{"compound": "AlBi2Br2Pd3", "space_group": "I-4m2", "method": "PBE+D3(BJ)", "ΔE_f [eV/atom]": -0.46}
{"compound": "Al2CuPbS5", "space_group": "P3m1", "method": "LAK", "remark": "doubtful: it includes the strain energy of another functional's geometry", "ΔE_f [eV/atom]": -0.71}